PBEsol gives a (100)-oriented Cu₂NI surface (C2) (7.0 Å film) a theoretical band gap Eg of 0.0 eV.

PBEsol gives the magnesium cadmium zinc oxide Mg₂CdZn₃O₆ (R3) an a-axis lattice constant of 5.737 Å and a c lattice constant of 15.71 Å.

PBEsol predicts that the hafnium niobium carbide Hf₅Nb₃C₈ (P4/mmm) has a D(E) averaged from about 0.4 eV below to about 0.4 eV above EF of 0.247 states/eV per atom.

LDA gives the aluminum indium gallium arsenide AlIn₂Ga₃As₆ (P31m) an average volume per atom of 24 Å^3/atom.

PBEsol gives the neutral point defect V_N (site 2 of 5) in ordered In₀.₄Ga₀.₆N (Cm) (30-atom cell) (remark: doubtful: it relaxed to a cell whose proportions differ from the given one's by over 8%) a net μ_spin per cell of 0.875 Bohr magnetons and a maximum local spin moment of 0.061 Bohr magnetons.

PET-MAD-S 1.6 (machine-learned potential) gives InGa4P5 (Cm) a GH of 45.26 GPa, a polycrystalline Young's modulus (Hill) of 113.0 GPa, a Poisson's ratio νH in the Hill approximation of 0.249, a HV (empirical estimate) of 6.835 GPa, a polycrystalline P-wave velocity of 5.617 km s⁻¹ and a transverse sound velocity vt of the polycrystalline aggregate of 3.248 km s⁻¹.

HSE06 predicts that the neutral point defect S_W in a sheet of tungsten sulfide WS₂ (36-atom cell) has a theoretical energy gap between occupied and unoccupied states of 0.873 eV.

LDA predicts that the cobalt platinum silicide CoPtSi₂ (Pmc2₁) has a D(E) averaged from about 0.4 eV below to about 0.4 eV above EF of 0.277 states/eV per atom.

PBE+D3(BJ) gives the point defect Bi_Ge in Zn₂SiGeAs₄ (I4̄) (1 in 4) (remark: doubtful) a net μ_spin per cell of 0.000 Bohr magnetons and a maximum local spin moment of 0.000 Bohr magnetons.

PW91 predicts that a (101) film of BaZn2As2 (about 8 Å thick (on the ordered crystal's own axes)) has an ionization potential of 4.5 eV.

PBE0@PBE gives the neutral point defect Cd_S in CdBe₃SSe₃ (R3m) (32-atom cell) (remark: doubtful) a net μ_spin per cell of 2 Bohr magnetons.

PET-OMat-S (machine-learned potential) predicts that the gallium aluminum phosphide Ga₂AlP₃ (Imm2) has an average volume per atom of 21 Å^3/atom.

MACE-MPA-0 (machine-learned potential) gives the (101) surface of tetragonal WSi2 (I4/mmm) (9.0 Å film) a γ_surf of 2.3 J m⁻².

PBEsol predicts that the point defect Cl_S (site 2 of 2) in alpha-NaS (P6̄2m) (16.7% Cl) has a theoretical energy gap between occupied and unoccupied states of 0.000 eV.

PBE+rVV10L predicts that the strontium palladium arsenide SrPd₂As₂ (I4/mmm) (remark: doubtful: it includes the strain energy of another functional's geometry) has a ΔHf of -0.8 eV/atom.

PBEsol gives Ta₂W₂CN₃ (P3m1) (remark: without LO-TO splitting) an ω_max(Γ) of 714 cm⁻¹.

Experimentally, Si3N4 (amorphous) has a band gap of 5.0 eV (stoichiometric). r2SCAN+rVV10 gives willemite-II Si₃N₄ (I4̄3d) a theoretical largest eigenvalue gap in the neighborhood of the Fermi level of 4.674 eV and a theoretical energy gap between occupied and unoccupied states of 4.674 eV.

PBE0@PBE predicts that a (112̄0)-oriented MgGeO₃ ilmenite surface (9.9 Å film) has an ionization potential of 8.7 eV.

revTPSS gives BaSrTiVO₆ (Pmmm) (remark: doubtful: the smearing may have much effect on the result) a maximum local spin moment of 0.877 Bohr magnetons.

rVV10 predicts that the neutral point defect Te_Bi (site 3 of 4) in ordered Bi₂Se₁.₅Te₁.₅ (Cm) (30-atom cell, from the pure elements) has a formation enthalpy of 1.2 eV.

r2SCAN gives the point defect N_O in sodium thallium oxide NaTlO₂ (R3̄m) (1 in 14) a net μ_spin per cell of 1 Bohr magnetons and a maximum local spin moment of 0.542 Bohr magnetons.

PBEsol predicts that a (001)-oriented rock salt NaH surface (16.8 Å film) has a γ_surf of 0.2 J m⁻².

PBEsol predicts that the point defect C_N in titanium nitride TiN (1 in 16) has a ΔE_sub of 1.8 eV.

PBEsol gives the point defect Ga_Si (site 3 of 4) in ordered Hf₀.₅Ti₀.₅Si₂ (Amm2) (25% Ga) a D(E) averaged from about 0.4 eV below to about 0.4 eV above EF of 0.292 states/eV per atom.

PBE gives the cobalt manganese tungsten phosphide Co₄MnW₃P₄ (Pm) a ρ of 11.11 g/cm³, an average nearest-neighbour interatomic distance of 2.280 Å, an a-axis lattice constant of 5.887 Å, a b-axis length of 3.647 Å, a c lattice constant of 6.727 Å and a lattice parameter β (conventional cell) of 90.28 degrees.

PBE gives the (010) surface plane of niobium titanium oxide Nb₃TiO₈ (Cmmm) (3.5 Å film) an average nearest-neighbour interatomic distance of 1.958 Å, a distance between the top and bottom atomic planes of the slab of 2.554 Å and a minimum interatomic distance of 1.952 Å.

PBE+D3(BJ) gives the neutral point defect V_Hf (site 1 of 2) in ordered Hf₀.₇₅Zr₀.₂₅Se₂ (P3̄m1) (36-atom cell) (remark: doubtful: the moment doesn't fit the electron count, so bands are partly filled on this k-mesh) a net μ_spin per cell of 1.72 Bohr magnetons and a maximum local spin moment of 0.175 Bohr magnetons.

GFN1-xTB (tight binding) gives the point defect As_Se (next to 3 Nb) in niobium tungsten selenide NbWSe₄ (P6̄m2) (1 in 16) a D(E) averaged from about 0.4 eV below to about 0.4 eV above EF of 0.625 states/eV per atom.

AM05 gives the neutral point defect V_Co in cobalt nickel silicide CoNiSi₄ (R3̄m) (24-atom cell) a D(E) averaged from about 0.4 eV below to about 0.4 eV above EF of 0.245 states/eV per atom.

r2SCAN gives the yttrium indium nitride YInN₂ (P4/mmm) a ΔHf of -0.9 eV/atom.

PBEsol gives a (112̄0)-oriented ordered Sn₀.₂₅Si₀.₇₅ surface (P3m1) (6.0 Å film, hydrogen-capped) a theoretical minimum vertical band gap of 2.311 eV.

PBEsol predicts that the (112̄0) surface plane of yttrium scandium aluminum oxide Y₂ScAlO₆ (P6̄m2) (7.0 Å film) has a γ_surf of 1.1 J m⁻².